Calculated properties

With PBE0@PBE, we obtain for orthorhombic Cd2BeS2Se (Imm2) a calculated band gap of 3.22 eV.
With PET-OMat-S (machine-learned potential), we obtain for tetragonal WAlCu (I4mm) a shear modulus (Hill average) of 67.14 GPa, a Young's modulus (Hill average) of 178.2 GPa, an elastic constant C11 of 335.2 GPa, an elastic constant C12 of 70.67 GPa, an elastic constant C13 of 142.8 GPa and an elastic constant C33 of 189.4 GPa.
Calculations on orthorhombic In2AlBSb4 (Amm2) with r²SCAN yield a density of 5.373 g/cm³, a mean distance to the nearest neighbour of 2.542 Å, a lattice constant a of 4.316 Å, a lattice constant b of 8.655 Å, a lattice constant c of 12.48 Å and a mean distance from the Sb site to its first shell of neighbours of 2.560 Å.
With GGA-PBEsol, we obtain for tetragonal Mo3V2 (P4/mmm) a density of states within about 0.2 eV of the Fermi level of 0.638 states/eV per atom.
With HSE, we obtain for trigonal ordered Cd0.375Zn0.625S0.75Te0.25 (P3m1) (-0.8% biaxial strain in the (0001) plane) a calculated band gap of 1.12 eV.
Calculations on rhombohedral Cu3NbSeTe3 (R3m) with GGA-PBEsol yield a volume of 24.4 Å³ per atom.
With GGA-PBEsol, we obtain for tetragonal PbGeAs2 (I-42d) (at 3 GPa) a volume of 23.7 Å³ per atom.
With GGA-PBEsol, we obtain for hexagonal CsZnP (P-6m2) (-1.6% uniaxial strain along [1-100]) a calculated smallest direct gap of 0.754 eV.